First-principles data

MoCrS6 (space group Fm-3m) | PBE | lattice parameter a 9.179 Å | density 2.923 g/cc | average nearest-neighbor distance 2.269 Å